DFT results

Within transition-state theory on r²SCAN+rVV10, one Ne atom in glassy LaAlO3 (at one cell's bottleneck, in a ring of 2 Al, 2 La and 4 O atoms, centred 1.15 Å from the nearest atom of the undisturbed glass, closest contact Ne to O 2.33 Å) (remark: not checked against measurements; a learned potential made the glass; bonds of the glass change; the top is approximate, as no saddle converged; uncertain by an order of magnitude or more; a real film may be far more permeable) is found to have a log10 of the permeability in mol/(m s Pa) (that cell's, dilute gas, 25 °C) of -44.9, a log10 of the permeability in mol/(m s Pa) (that cell's, dilute gas, 200 °C) of -33.5 and a log10 of the permeability in mol/(m s Pa) (that cell's, dilute gas, 400 °C) of -27.7.

Within transition-state theory on r²SCAN+rVV10, one N2 molecule in glassy TiO2 (at one cell's bottleneck, in a ring of 6 Ti and 6 O atoms, centred 1.52 Å from the nearest atom of the undisturbed glass, closest contact N to Ti 2.09 Å) (remark: not checked against measurements; a learned potential made the glass; bonds of the glass change; one of the path's saddles is unconfirmed, so the barrier may be too low; a lower path may be missing; uncertain by an order of magnitude or more; a real film may be far more permeable) is found to have a log10 of the permeability in mol/(m s Pa) (that cell's, dilute gas, 25 °C) of -84.0, a log10 of the permeability in mol/(m s Pa) (that cell's, dilute gas, 200 °C) of -58.9 and a log10 of the permeability in mol/(m s Pa) (that cell's, dilute gas, 400 °C) of -46.1.

One Kr atom in glassy GeSe2 (in the limiting constriction of one cell, whose centre lies 2.32 Å from the nearest atom of the undistorted network, shortest contact 3.37 Å for Kr···Se) was studied in transition-state theory on r²SCAN+rVV10 (remark: not checked against measurements; a learned potential made the glass; uncertain by an order of magnitude or more; a real film may be far more permeable), where its log10 of the permeability in mol/(m s Pa) (that cell's, dilute gas, 25 °C) equals -27.5, its log10 of the permeability in mol/(m s Pa) (that cell's, dilute gas, 200 °C) equals -22.5 and its log10 of the permeability in mol/(m s Pa) (that cell's, dilute gas, 400 °C) equals -20.0.

Within transition-state theory on r²SCAN+rVV10, one He atom in amorphous GeO2 (at one cell's bottleneck, in a ring of 6 Ge and 6 O atoms, centred 2.1 Å from the nearest atom of the undisturbed glass, closest contact He to O 2.43 Å) (remark: not checked against measurements; a learned potential made the glass; uncertain by an order of magnitude or more; a real film may be far more permeable) is found to have a log10 of the permeability in mol/(m s Pa) (that cell's, dilute gas, 25 °C) of -16.3, a log10 of the permeability in mol/(m s Pa) (that cell's, dilute gas, 200 °C) of -15.1 and a log10 of the permeability in mol/(m s Pa) (that cell's, dilute gas, 400 °C) of -14.4.

One HF molecule in amorphous Si44O66 cell representing SiOₓ at x = 1.5 (at one cell's bottleneck, in a ring of 8 Si and 7 O atoms, centred 1.81 Å from the nearest atom of the undisturbed glass, closest contact H to O 1.68 Å) was studied in transition-state theory on r²SCAN+rVV10 (remark: not checked against measurements; the glass is a bond-switching model; uncertain by an order of magnitude or more; a real film may be far more permeable), where its log10 of the permeability in mol/(m s Pa) (that cell's, dilute gas, 200 °C) equals -20.1, its log10 of the permeability in mol/(m s Pa) (that cell's, dilute gas, 400 °C) equals -18.5 and its log10 of the permeability in mol/(m s Pa) (that cell's, dilute gas, 900 °C) equals -16.8.

One H2O molecule in glassy As2Se3 was studied in transition-state theory on r²SCAN+rVV10 (remark: not checked against measurements; a learned potential made the glass; may hold only below about 10^3 Pa; uncertain by an order of magnitude or more; a real film may be far more permeable; in some cells one of the path's saddles is unconfirmed, so the barrier may be too low, or a lower path may be missing), where its log10 of the permeability in mol/(m s Pa) (dilute gas, 25 °C, median over 5 cells) equals -20.7.

One He atom in glassy Na2Si2O5 was studied in transition-state theory on rev-vdW-DF2 on r²SCAN+rVV10 geometries (remark: not checked against measurements; a learned potential made the glass; uncertain by an order of magnitude or more; a real film may be far more permeable; in some cells the top is approximate, as no saddle converged), where its log10 of the permeability in mol/(m s Pa) (dilute gas, 25 °C, median over 5 cells) equals -24.5, its log10 of the permeability in mol/(m s Pa) (dilute gas, 200 °C, median over 5 cells) equals -20.1 and its log10 of the permeability in mol/(m s Pa) (dilute gas, 400 °C, median over 5 cells) equals -17.9.

Within transition-state theory on r²SCAN on r²SCAN+rVV10 geometries, one HF molecule in glassy GeS2 (remark: not checked against measurements; a learned potential made the glass; may hold only below about 10^4 Pa; uncertain by an order of magnitude or more; a real film may be far more permeable) is found to have a log10 of the permeability in mol/(m s Pa) (dilute gas, 25 °C, median over 5 cells) of -15.9.